CdMnSSe [Pmm2, no. 25] | SevenNet-l3i5 (machine-learned potential) | E_form -0.6 eV per atom